1. BaCaLaNbO6 in Cm, no. 8: r²SCAN (remark: doubtful) harmonic mean of the directional hole effective masses 1.556 mₑ
2. YH2S2Cl in P2_1/m, no. 11: LDA harmonic mean of the directional hole effective masses 0.871 mₑ